{"formula": "pristine Ru(0001) compared to a-Ta₂O₅ with a surface OH density of 4.7 per nm²", "case": "initial uptake of bis(acetylacetonato)dicarbonylruthenium with no inhibitor, precursor partial pressure 10 Pa", "xc": "transition-state theory on optB88-vdW//r2SCAN+rVV10 (no better than guessing on published processes)", "remark": "r2SCAN+rVV10 missed its lab check on sticking probabilities; first steps on ideal surfaces, not a film's selectivity; one patch of a glass that a learned potential made; the slab has a lower form; this approach missed its lab check on selectivity; uptake on Ru(0001) may be too high; uptake on Ta2O5 may be too low", "log10 of the ratio of the uptake rate on Ru(0001) to that on Ta₂O₅ at 150 °C": 0.0, "log10 of the ratio of the uptake rate on Ru(0001) to that on Ta₂O₅ at 350 °C": 4.4}